DFT results

the gas-phase dissociative electron attachment e⁻ + RhOI2 → RhI2⁻ + O
functional: B2GP-PLYP-D3(BJ)//ωB97X-D3(BJ)
remark: not checked against measurements
thermochemical threshold energy at 0 K: 0.66 eV

CH₂CO(ads) → CH₂C(ads) + O(ads) on the Ru(10-15) surface
functional: rev-vdW-DF2
C-O distance in the transition state (breaking bond): 1.76 Å
magnitude of the transition state's imaginary frequency (rigid slab): 494 cm-1
net Bader charge on the adsorbate in the transition state: -1.09 e
zero-point correction to the forward barrier: -0.06 eV

amorphous In-Ga-Zn-O (In:Ga:Zn = 1:2:1), In atom (neighbours O at 2.12, 2.13 and 2.14 Å; nearest metal In at 3.14 Å; 1.74 Å from the defect) with the most spin in its sphere at an O vacancy (charge +1; the missing O was bonded to 1 In and 2 Ga; nearest metals In at 1.7 Å, Ga at 2.0 Å, Ga at 2.0 Å, Ga at 3.6 Å and Ga at 3.8 Å)
functional: LAK on r2SCAN geometries
remark: not checked against measurements; a learned potential made the glass; the isotropic part lacks core polarization; this form is never the stable one in HSE06
isotropic ¹¹⁵In hyperfine coupling: 6044 MHz
principal ¹¹⁵In hyperfine value (smallest in size): 5942 MHz
principal ¹¹⁵In hyperfine value (middle in size): 5946 MHz
principal ¹¹⁵In hyperfine value (largest in size): 6243 MHz

gas-phase dissociative electron attachment e⁻ + B(CH2Ph)Cl2 → BCl2⁻ + CH2Ph
functional: B2GP-PLYP-D3(BJ)//ωB97X-D3(BJ)
remark: not checked against measurements; spin-contaminated
thermochemical threshold energy at 0 K: 2.83 eV